Computed values

When Hf on Lu's site in Fr3Lu(PO4)2 (P-3m1) is calculated with DFT-HSE06 (remark: further charges may be stable), the (+1/0) donor level above the valence band is 5.42 eV and the (+1/0) donor level below the conduction band is 0.66 eV.
We ran r2SCAN+rVV10 with HSE06 band edges on Br on Se's site in AuAlSe2 (Ibam) (in the growth that favours it most) and found that its E_f(q = +1, EF = E_VBM) is 1.49 eV, its E_f(q = -1, EF = E_VBM) is 3.05 eV, its E_f(q = -2, EF = E_VBM) is 5.17 eV and its E_f(q = -3, EF = E_VBM) is 7.28 eV.
When Sn on Ba's site in Ba5SnTe6 (C2/m) (site 4g at 0 0.33 0) is calculated with r2SCAN+rVV10 with HSE06 band edges (remark: further charges may be stable), the ZPL energy for electron capture by the +1 charge state is 1.90 eV, the relaxation energy for electron capture in charge state +1 is 0.49 eV, the avg. phonon energy (e⁻ capture at q = +1) is 11 meV, the lower bound on the Huang–Rhys factor S for electron capture in charge state +1 is 46.3, the classical energy barrier to non-radiative electron capture by the defect in charge state +1 is 1.03 eV and the peak emission energy Eem for electron capture at charge +1 (if radiative) is 1.42 eV.
When Bi vacancy in BiScO3 (Pnma) (site 4c at 0.11 0.25 0.19, in the growth that favours it most) is calculated with r2SCAN with HSE06 band edges (remark: The perfect crystal gains by a distortion that a defect or a carrier set off in another calculation, so it is probably unstable at 0 K, and these numbers are for the undistorted form), the formation energy (EF = Eg/2) is 1.08 eV.
When a neutral O vacancy in Gd2SiO5 (P21/c) (site 4e at 0.4 0.73 0.55, O-rich) is calculated with DFT-r2SCAN, the E_f (unrelaxed) is 6.11 eV and the change in net magnetisation is 0.0 μ_B.
When Zn migration by the interstitial mechanism in Al2O3 (C2/m) (θ-phase, charge +2) is calculated with DFT-HSE06, the migration barrier along [0 1 0] is 1.00 eV.
When O-site C (C(O)) in orthorhombic bismuth triborate (4a (0.21, 0.31, 0.54)) is calculated with r2SCAN with HSE06 band edges, the (+1/0) donor level above the valence band is 2.56 eV, the (+1/0) donor level below the conduction band is 2.81 eV, the (0/−2) transition level above the valence band is 3.15 eV and the (0/−2) transition level below the conduction band is 2.22 eV.
When O-site F (F(O)) in cubic ceria is calculated with r2SCAN with HSE06 band edges (remark: further charges may be stable), the E_ZPL (hole capture, initial charge 0) is 3.06 eV, the E_rel (h⁺ capture at q = 0) is 0.48 eV, the mean phonon energy of the q → q + 1 hole-capture transition with q = 0 is 63 meV, the Huang–Rhys factor S (lower bound, hole capture, q = 0) is 7.6, the classical barrier for nonradiative hole capture in charge state 0 is 3.46 eV and the free-to-bound emission peak (radiative hole capture, initial q = 0) is 2.58 eV.
When a disordered solid solution of Nb(Se₁₋ₓSₓ)₂ (x = 0.75) (P6₃/mmc, No. 194) is calculated with r2SCAN+rVV10, the enthalpy of mixing is 1.7 meV/atom, the enthalpic interaction parameter is 0.013 eV per shared site, the net magnetic spin moment μ_spin is 0.26 μB/atom, the mass density is 4.91 g/cm3 and the relative volume of mixing ΔV_mix/V_Vegard is 0.6 %.
We ran DFT-HSE06 on Cd on Ga's site next to Si on Ga's site in wurtzite GaN (P63mc) and found that its Eb ((Cd(Ga)–Si(Ga))⁺¹ from Cd(Ga)⁰ + Si(Ga)⁺¹, positive means attraction) is 0.25 eV and its Eb ((Cd(Ga)–Si(Ga))⁰ from Cd(Ga)⁻¹ + Si(Ga)⁺¹, positive means attraction) is 0.62 eV.
We ran r2SCAN with HSE06 band edges on Fe on Al's site in Sr6Al7O16F (I-42d) (site 16e at 0.02 0.73 0.39) and found that its number of singly occupied orbitals in the +2 charge state is 3, its number of singly occupied orbitals in the +1 charge state is 4, its number of singly occupied orbitals in the 0 charge state is 5 and its number of singly occupied orbitals in the -1 charge state is 4.
We ran DFT-HSE06 on S-site F (F(S)) in BaCu₂SnS₄ (CBTS) (P3₁21, No. 152) (6c (0.06, 0.56, 0.05)) and found that its (+1/−1) transition level above the valence band is 0.96 eV and its (+1/−1) transition level below the conduction band is 0.64 eV.
When the (011̄1) surface plane of La₂O₂(CN₂) (lanthanum dioxymonocyanamide) (P3̄m1, No. 164) (terminated by O over N) is calculated with DFT-r2SCAN, the surface relaxation Δz of the outer O atoms (relative to the slab center, outward positive) is -0.14 Å.
When a neutral Sr vacancy (V(Sr)) in δ-strontium metasilicate (2i, frac. coords. 0.41 0.77 0.35, μ_Sr at the Sr-rich limit) is calculated with DFT-r2SCAN, the E_f (unrelaxed) is 11.56 eV.
We ran DFT-HSE06 on the (010) surface of Ge5Te4S (Imm2) (ending in GeTe over GeTe, from the bulk band edges) and found that its E_vac − E_CBM is 3.87 eV.
We ran DFT-r2SCAN on the (101) surface of EuAsO4 (I41/amd) (ending in Eu over 2 O) and found that its site-projected magnetic moment of the outermost Eu atoms is 5.99 μ_B.
We ran DFT-r2SCAN on the (101) surface plane of barium magnesium silicide BaMg₂Si₂ (I4/mmm, No. 139) (terminated by a half-occupied layer of Ba over Mg) and found that its average surface stress (fxx + fyy)/2 (positive in tension) is 0.6 N/m.
We ran DFT-r2SCAN on a disordered solid solution of BaₓCa₁₋ₓMoO₄ (x = 0.75) (I4₁/a, No. 88) and found that its enthalpy of mixing is 16.9 meV/atom, its enthalpic interaction parameter is 0.542 eV per shared site, its mass density is 4.79 g/cm3 and its relative volume of mixing ΔV_mix/V_Vegard is 0.2 %.
We ran r2SCAN+rVV10 on the (101) surface of AgCu2SbTe4 (I-42m) (ending in half a plane of Te over Cu, Te and Sb) and found that its work function is 5.05 eV.
When a neutral Hf vacancy (V(Hf)) in hafnium cobalt silicide Hf₃Co₂Si₃ (Cmcm, No. 63) (Wyckoff position 4c at (0, 0.13, 0.25), Hf-rich limit) is calculated with DFT-r2SCAN, the E_f (unrelaxed) is 4.12 eV and the change in net magnetisation is -1.3 μ_B.
When a neutral Ru vacancy in SrRu2Ge2 (I4/mmm) (Ru-rich) is calculated with DFT-r2SCAN, the E_f (unrelaxed) is 1.39 eV and the change in net magnetisation is 0.0 μ_B.
When interstitial O in β-PbO (Pbcm) (in the growth that favours it most) is calculated with r2SCAN+rVV10 with HSE06 band edges, the E_f(q = +2, EF = E_VBM) is 0.00 eV, the E_f(q = +1, EF = E_VBM) is 0.83 eV, the E_f(q = 0, EF = E_VBM) is 1.30 eV and the E_f(q = -2, EF = E_VBM) is 4.83 eV.
We ran DFT-r2SCAN on the vacancy-Te pair (V(As)–Te(As)) in CuAu-I ordered InGaAs₂ (chemically ordered alloy) and found that its (+2/0) transition level above the valence band is 0.35 eV.
When a H interstitial defect (Hᵢ) in magnesium beryllium tin arsenide MgBeSn₂As₄ (I4̄, No. 82) (Δμ at the growth limit of lowest defect ΔHf) is calculated with r2SCAN+rVV10 with HSE06 band edges, the E_f(q = +1, EF = E_VBM) is 1.02 eV, the E_f(q = 0, EF = E_VBM) is 2.14 eV and the E_f(q = -1, EF = E_VBM) is 2.75 eV.
When dilute Ge-site B (B(Ge)) in manganese iridium germanide Mn₃IrGe (P2₁3, No. 198) is calculated with DFT-r2SCAN (remark: with a chemical potential of -0.21 eV for the replaced atom), the impurity solution energy relative to its pure element is 0.77 eV.
When Te-site Pm (Pm(Te)) in Cu₁₀Te₄S₁₃ (Cm, No. 8) (Wyck. 2a, frac. coords. 0.21 0 0.53, most defect-favoring growth limit) is calculated with r2SCAN with HSE06 band edges, the formation energy (EF = Eg/2) is 1.90 eV.
When the Sc-Mg pair (Sc(Hf)–Mg(Hf)) in HfZrO₄ (HZO) (Pc, No. 7) (chemically ordered alloy) is calculated with PBE0, the Eb ((Mg(Hf)–Sc(Hf))⁻³ from Mg(Hf)⁻² + Sc(Hf)⁻¹, positive means attraction) is -0.28 eV.
When As-site Ge (Ge(As)) in iron arsenide FeAs₄ (C222₁, No. 20) (8c position, (x, y, z) = (0.22, 0.48, 0.7), growth chemical potentials minimizing the defect's E_form) is calculated with r2SCAN with HSE06 band edges, the E_f(q = 0, EF = E_VBM) is 1.12 eV and the E_f(q = -1, EF = E_VBM) is 1.14 eV.
When Mg vacancy in bridgmanite (MgSiO3) (Pnma) (in the growth that favours it most) is calculated with r2SCAN with HSE06 band edges (remark: further charges may be stable), the formation energy (EF = Eg/2) is -1.16 eV.
We ran DFT-r2SCAN on the dilute limit of Ga doping in Ca₃Ag₈ intermetallic (Im3̄m, No. 229) (remark: it replaces Ag) and found that its solution enthalpy at the solid solubility limit is 0.21 eV and its change in volume on solute incorporation is -3.6 Å³ per solute atom.
When S-site F (F(S)) in Ca₂P₂S₆ (P2₁/c, No. 14) (Wyck. 4e, frac. coords 0.08 0.19 0.93, defect's lowest-energy growth limit) is calculated with r2SCAN with HSE06 band edges (remark: further charges may be stable), the E_f(q = +1, EF = E_VBM) is -0.30 eV and the E_f(q = -1, EF = E_VBM) is 3.49 eV.
We ran DFT-HSE06 on vacancy-mediated Sc diffusion on the Hf sublattice in polar orthorhombic hafnium oxide (q = -5) (remark: The guest and the vacancy have formal charges of one sign, so they may repel, and be kept together only by the definition; The r2SCAN search in 96 sites also met a path whose top is at only about 2.2 eV) and found that its migration barrier along [0 0 1] is 2.74 eV and its highest saddle-point energy for solute jumps is 1.69 eV.